Computed values

Within r²SCAN, an O atom (bonded to 1 In and 2 Ga; 1.81 Å from the defect) at interstitial H (charge -1; as a hydroxyl; nearest metals Ga at 2.3 Å, Zn at 2.6 Å, Ga at 2.7 Å, Ga at 3.0 Å and In at 3.6 Å) in low-density non-crystalline InGaZnO4 (mass density 5.24 g/cm³) (remark: not checked against measurements; a learned potential made the glass; metals trap two of the electrons, and in HSE06 such forms are almost never as stable as charge +1; without the cell's charged background, about 0.2 eV higher per unit of positive charge; with the core hole its sign may differ) is found to have an initial-state O 1s binding-energy shift (relative to its element's mean in the defect-free film) of 0.72 eV and an initial-state O 1s binding-energy shift (relative to the same atom without the defect) of 0.42 eV.